First-principles data

- Cd2HgSeTe2 (Imm2), (010) slab, 4.6-Å-thick slab: DFT-PBE ionization energy 5.3 eV
- CoAl7 (P2/m), (110) surface, 9.6 Å film: DFT-r2SCAN (remark: doubtful: it includes the strain energy of another functional's geometry) surface energy 0.7 J/m2
- HfSSe (Cm), sheet, 1 layer: r²SCAN+D3(BJ) cleavage energy 0.3 J/m2
- ordered Li2CdSn0.5Ge0.5S4 (Pm): DFT-PBE hole mass (harmonic mean over directions) 0.786 m_e